First-principles data

formula  symmetry  case  functional  remark  result
an extra In atom in amorphous Zr2Al2O7  -  charge +3, mean over cells  DD-PBE0 on r2SCAN geometries  not checked against measurements; a learned potential made the glass; a lower path may be missing  Em (10 Å, from lowest-energy site) 3.88 eV
dissociation of adsorbed SiHCl₃ into SiHCl₂* and Cl* on Si-terminated MoSi₂(112) (tetragonal phase) bearing 2.4 (CH₃)₃CN per nm²  -  1.65 nm² surface supercell  harmonic transition-state theory on optB88-vdW//rev-vdW-DF2  the same calculation in rev-vdW-DF2 missed its lab check on clean surfaces' barriers; the barrier may be too low, as DFT didn't follow the whole path  log10 k_fwd (s⁻¹) at 200 °C -4.7; log10 k_fwd (s⁻¹) at 300 °C -1.8; log10 k_fwd (s⁻¹) at 400 °C 0.2; log10 γ (reaction probability per gas-phase collision with the surface, no blocking by the layer, 300 °C) -13.6
quartz-type GeO₂  -  diffusion of O-site Cl via O vacancies, path: the lowest for long-range travel along one line, charge +3  r2SCAN  the pair may not be bound; not checked against measurements  migration energy ΔEm 2.32 eV
a regular Si-O bond near the interface of amorphous La2O3 on amorphous SiO2  -  2.7 Å into the amorphous SiO2 from interface 1, total charge 0, reaction: Si-O + NH3 → Si-NH2 + H-O  r2SCAN + harmonic transition-state theory  one path at one site in one model; only H's modes are counted; no tunnelling; not checked against measurements  KIE (kH/kD) of the forward reaction at 125 °C 4.0; KIE (kH/kD) of the forward reaction at 400 °C 2.4; hydrogen/deuterium rate ratio of the back reaction at 125 °C 3.0; hydrogen/deuterium rate ratio of the back reaction at 400 °C 2.1
B20 RuSi  -  Kᵢ center  r2SCAN  the guest may have taken a host atom's site  shortest K–Ru separation, defect charge +1 2.42 angstrom; shortest K–Ru separation, defect charge 0 2.42 angstrom
amorphous In-Zn oxide (In:Zn = 1:5)  -  Zn atom (bonded to 4 O; 3.24 Å from the defect) at an O vacancy holding one H (charge +1; as H on metal; the missing O was bonded to 4 Zn; nearest metals Zn at 1.9 Å, Zn at 2.0 Å, Zn at 2.0 Å, Zn at 2.6 Å and In at 3.0 Å)  LAK on r2SCAN geometries  such values missed their lab check; a learned potential made the glass; the sign means little, as η is near 1  ⁶⁷Zn NQCC (C_Q) -15.8 MHz
Si₀.₅Ge₀.₅(100)-2×1 with one H saturating the dangling bond of each dimer atom  -  etch step (*Si)GeH3 + *Ge-H → *Si + *Ge + GeH4(g) (GeH4 leaving, with a neighbour's H; once the site has reacted with 2 H2), reaction site: Ge, initial bonds to H: 1.53, 1.53 and 1.54 Å, to Si: 2.40 Å, bond broken: 2.40 Å, cell area: 1.22 nm²  transition-state theory on HSE06-D3(BJ)//r2SCAN+rVV10  r2SCAN+rVV10 missed its lab check on barriers; one random arrangement of the alloy  decadic logarithm of the rate coefficient in s⁻¹ for passage over the barrier at 25 °C -15.3; decadic logarithm of the rate coefficient in s⁻¹ for passage over the barrier at 250 °C -2.8; decadic logarithm of the rate coefficient in s⁻¹ for passage over the barrier at 600 °C 3.9
amorphous In-Ga oxide (In:Ga = 2:1)  -  O atom (bonded to 2 In and 1 Ga; 2.45 Å from the defect) at interstitial H (charge -1; as a hydroxyl; nearest metals Ga at 2.6 Å, In at 2.7 Å, In at 2.7 Å, In at 2.8 Å and Ga at 3.0 Å)  r2SCAN  such values missed their lab check; a learned potential made the glass; it may ionize in a larger cell; metals trap two of the electrons, and in HSE06 such forms are almost never as stable as charge +1  C_Q(¹⁷O) 4.86 MHz; EFG asymmetry parameter η 0.12
an O vacancy near the interface of amorphous SiO2 on monolayer MoS2  -  5.5 Å into the amorphous SiO2 from interface 2, at a site bonded to 2 Si  r2SCAN+rVV10  one site in one model; one charge is only metastable; the same calculation in HSE06 missed its lab check  Et − EV (+1/0, ML MoS₂) -1.88 eV
breakdown of CH₃OH* into CH₃* and OH* on an Mo(110) surface carrying a preadsorbed Cl layer of 8.9 atoms per nm²  -  1.12 nm² surface supercell  harmonic transition-state theory on optB88-vdW//rev-vdW-DF2  the same calculation in rev-vdW-DF2 missed its lab check on clean surfaces' barriers; the layer rearranges into a higher form than its reference, and a lower one may exist  log10 k_fwd (s⁻¹) at 200 °C -4.8; log10 k_fwd (s⁻¹) at 300 °C -2.0; log10 k_fwd (s⁻¹) at 400 °C 0.0; log10 of the reverse rate constant in s⁻¹ at 300 °C, per site at unit coverages -1.3; log10 γ (reaction probability per gas-phase collision with the surface, no blocking by the layer, 300 °C) -14.5
pristine bixbyite-type In₂O₃(111)  -  Si atom (in ClH2Si; bonded to 2 H and Cl, and to O of the surface) of reacted SiH2Cl2 (split into ClH2Si (on O) and Cl (on In)), areal coverage of 0.56 per square nanometer  r2SCAN+rVV10  other products may be lower  Si–H bond length 1.47 angstrom; Si–Cl bond length 2.13 angstrom; silicon–oxygen bond distance to the surface 1.62 angstrom; perpendicular height above the outermost heavy atom of the adsorbate-free substrate 1.7 angstrom
non-crystalline In–Ga–Zn oxide with [In]:[Ga]:[Zn] = 2:1:3  -  Zn atom (bonded to 6 O; 2.87 Å from the defect) at interstitial H (charge +1; as a hydroxyl; nearest metals Ga at 2.5 Å, In at 2.5 Å, Ga at 2.8 Å, Zn at 2.9 Å and In at 2.9 Å)  r2SCAN  not checked against measurements; a learned potential made the glass; without the cell's charged background, about 0.2 eV higher per unit of positive charge; with the core hole its sign may differ  initial-state Zn 1s core-level shift (CLS) from the mean Zn binding energy in the defect-free film -0.67 eV; initial-state Zn 1s core-level shift (CLS) from the same atom's binding energy in the pristine structure 0.22 eV
ZrO2  P42/nmc  interstitial Fe  DD-RSH-CAM  -  shortest Fe–O separation, defect charge -2 2.07 angstrom
a-In-Zn-O (cation ratio In:Zn = 1:2)  -  Zn atom (bonded to 4 O; 2.02 Å from the defect) at an O vacancy (charge +2; the missing O was bonded to 4 Zn; nearest metals Zn at 2.0 Å, Zn at 2.4 Å, Zn at 2.8 Å, Zn at 2.8 Å and Zn at 3.1 Å)  r2SCAN  such values missed their lab check; a learned potential made the glass; includes a lasting rearrangement of the glass  ⁶⁷Zn NQCC (C_Q) 29.2 MHz; EFG asymmetry parameter η 0.45
2H-MoSe2 (P63/mmc) with S on 2.08% of the Se sites (6.7×10²⁰ cm⁻³)  -  bulk layered crystal, periodic array of neutral dopants, at the undoped r2SCAN+rVV10 lattice, no spin-orbit coupling  HSE06 on r2SCAN+rVV10 geometries  not checked against measurements  number of free carriers per dopant atom in the host bands 0.00; calculated undoped host band gap 1.388 eV; calculated eigenvalue gap between occupied and empty bands of the doped system on the k-mesh used 1.391 eV
GaN(10-10), with one F on each top Ga and one H on each top N, after replacing 1.0 N per nm² by 3 F each  -  0.99 nm² cell  r2SCAN+rVV10  a rebuilt layer, which a real surface needn't reach  change in the vacuum level from the unmodified surface, with potentials aligned deep in the slab 0.33 eV
oxygen interstitial defect in amorphous In-Ga-Zn oxide of metal composition In:Ga:Zn = 1:3:6  -  site where the 0 charge state forms a peroxide anion, one O coordinated to three Zn at 1.92, 1.95 and 2.24 Å, the other to two Zn at 1.98 and 2.10 Å  DD-PBE0  a learned potential made the glass; not checked against measurements, and a related check on crystals missed; one site in one model; includes a lasting rearrangement of the glass  (0/−2) CTL below the CBM 1.88 eV; (0/−2) CTL above the VBM 2.06 eV
a-In-Zn-O (cation ratio In:Zn = 1:3)  -  O atom (bonded to 4 Zn; 3.39 Å from the defect) at an O vacancy (charge 0; the missing O was bonded to 4 Zn; nearest metals Zn at 1.6 Å, Zn at 1.8 Å, Zn at 1.9 Å, Zn at 2.1 Å and Zn at 3.5 Å)  HSE06 on r2SCAN geometries  such values missed their lab check; a learned potential made the glass  C_Q(¹⁷O) -1.21 MHz
α-Al2O3  R-3c  Cl on O's site next to Zr on Al's site, charge 0, spin 1, about C1 symmetry, nucleus: Al with 5 O at 1.77 to 2.04 Å and 1 Cl at 2.11 Å, 4.0 Å from the atom with the most spin  HSE06  the ground state is unsure  ²⁷Al nuclear quadrupole coupling constant (NQCC) -6.79 MHz; EFG asymmetry parameter η 0.67; N↑ − N↓ in the atom's Voronoi cell 0.020 electrons; net s-electron spin within the atom's projector augmented-wave sphere 0.007 electrons; spin-up minus spin-down p occupation in the atom's PAW sphere 0.007 electrons; d-projected spin magnetization within the atom's PAW sphere 0.003 electrons
Si(100)-(2×1), with one F on each dimer atom  -  one impact of a neutral 25 eV Xe atom, incident along the normal, on a line that passes 1.31 Å from Si 2.5 Å below the top and 0.63 Å from Si 3.9 Å below the top, slab at 0 K, at the moment of the greatest force on the projectile  r2SCAN molecular dynamics  one trajectory, not a mean  F_projectile 10.6 eV/Å; projectile distance to the closest silicon atom 2.29 angstrom; height of the topmost host atom minus that of the projectile 0.79 angstrom; projectile kinetic energy 11.91 eV
bare β-Ga₂O₃ (010) surface  -  F atom (in F5W; bonded to W, and to Ga of the surface; F-W 2.28 Å, F-surface Ga 1.84 Å) of reacted WF6 (split into F5W (on Ga and O) and F (on Ga)), areal coverage of 0.73 per square nanometer  r2SCAN on r2SCAN+rVV10 geometries  the surface is metastable, as it has a lower form; other products may be lower  ground-state Bader charge of F -0.70 e; final-state Bader charge of F, including the core-hole charge 0.00 e; increase in the adsorbate's Bader electron population with the core hole (an overestimate of the charge transfer) 0.29
H_i in amorphous InGaZnO₄ with a low mass density of 5.24 g/cm³  -  model 1 (168 atoms/cell), Fermi level at EC, reservoir ½H₂  HISS  a learned potential made the glass; not checked against measurements  min. E_f over sites (charge state +1) -0.41 eV
PtSi  Pnma  rearranged defect that started as C on the Pt site  PBEsol + defect scattering theory  not checked against measurements; the crystal distorts easily, so it may depend on the cell; a host atom left its site as it relaxed  orientationally averaged specific residual resistivity (dilute limit) 42.5 μΩ cm per at.%; dilute-limit defect resistivity per at.% for current along a 40.9 μΩ cm per at.%; residual resistivity increase per at.% of defects along [010], dilute limit 35.5 μΩ cm per at.%; Δρ0,c per at.% in the dilute limit 51.1 μΩ cm per at.%
antipolar orthorhombic Pbca ZrO₂ with cation fractions of 12.5% aluminum and 6.25% tungsten  -  fully relaxed Zr₂₆Al₄W₂O₆₄ supercell, one special quasi-random structure  r2SCAN+rVV10  -  effective coordination number of oxygen 3.2; d_mean(O), bond length 2.098 angstrom
(111) face of bare aluminum  -  ordered monolayer of the carboxylic acid C11H5F17O2 (R-COOH → RCOO* + ½ H2, R = 1H,1H,2H,2H-perfluorodecyl), 2.9 × 10¹⁴ molecules/cm², 1 per cell  optB88-vdW on rev-vdW-DF2 geometries  this kind of calculation missed its lab check; such changes were mostly too negative; noisy by about 0.05 eV; a thicker slab binds a little more weakly  work function change upon coating 0.34 eV
gaseous W(CO)5(N2)  -  name: pentacarbonyl(dinitrogen)tungsten  binary-encounter-Bethe (BEB) theory on G0W0 levels//ωB97X-D3(BJ)  not checked against measurements  peak electron-impact TICS 24.0 Å²; electron kinetic energy at the ionisation cross-section peak (E_peak) 86 eV
aqueous oxidation of the Si-Sb bond of SiF3-SbH2 (a cluster model of antimony-doped silicon) by HO2⁻  -  explicit solvation by 3 extra waters, 1 molar etchant, oxidation in more than one elementary step  r2SCAN-D4/SMD//B3LYP-D4  this method missed its lab check; the change with temperature is unreliable  log10(k_Eyring/s⁻¹) per bond at 80 °C with 1 mol/L etchant 8.9
oxidation of edge-site SiH-H at its Si-H bond on a Si₁₀ cage cluster capped with H (a model of the silicon (100) surface) by H₂O₂ in the presence of NH₃ in water  -  3 more explicit waters, c(etchant) = 1 mol/L, etchant preassembled, oxidation in multiple steps  LC-ωPBE-D3(BJ)/SMD//B3LYP-D4  this method missed its lab check  Gibbs energy change ΔG for forming the prereaction complex from the separated reactants at 25 °C 27.6 kJ/mol; Gibbs free energy of the first transition state (Si-O bond formation) relative to the separated reactants at 25 °C 66.1 kJ/mol; Gibbs energy of the addition intermediate at 25 °C measured from the isolated reactants 59.9 kJ/mol; second transition-state free energy at 25 °C for oxygen–hydrogen bond formation with hydrogen transfer and cleavage of the Si–H and O–O bonds, referenced to infinitely separated reactants 131.4 kJ/mol; Gibbs free energy of the product complex relative to the separated reactants at 25 °C -391.6 kJ/mol
surface-hydroxylated m-HfO₂(1̄11) (2.3 OH_t and 2.3 OH_br per nm²)  -  Ru atom (in C8H10O2Ru; bonded to 6 C, and to O of the surface) of the adsorbed product of the step Ru(dmbd)(CO)3 → Ru(dmbd)(CO)2* + CO (dmbd = 2,3-dimethylbutadiene), areal coverage of 0.76 per square nanometer  HSE06 ΔSCF on r2SCAN+rVV10 geometries  not checked against measurements; the product may have lower forms; less sure for a transition metal in a compound  core-level Ru 3d5/2 binding-energy shift (relative to Ru bonded to 7 C in gaseous Ru(dmbd)(CO)3) -1.02 eV
single interstitial Ni atom in a-Zr₂Al₂O₇  -  charge state +3, EF at midgap, averaged over the lowest-energy site of each cell  DD-PBE0 on r2SCAN geometries  not checked against measurements; a learned potential made the glass  solution energy referenced to the isolated Ni atom -1.75 eV
hydrogen at the (001) twist boundary (Σ5) of fcc iridium  -  interstitial solute, areal density 1.35 nm⁻²  PBEsol + spin-orbit coupling + Landauer transport  the same calculation in r2SCAN missed its lab check on pure metals' clean boundaries; may not be converged  solute-induced increase in specific grain boundary resistance 0.012 fΩ m²; area-specific resistance 0.624 fΩ m²; 1 − T̄ (T̄ = mean electron transmission probability) 54.5 %; Landauer G/A 0.8739 ×10¹⁵ S/m²
Ga dangling bond (backed by two As and one O) with Si in place of the Ga near the interface of Al2O3 on Ga-terminated GaAs(001)  -  0.7 Å into the GaAs from interface 1, its upper cation-terminated (001) face against Al₂O₃  HSE06  one site in one model; the defect moves or rebonds away from this site; this method missed its lab check  E(+2/+1) − EV, with EV of GaAs 0.24 eV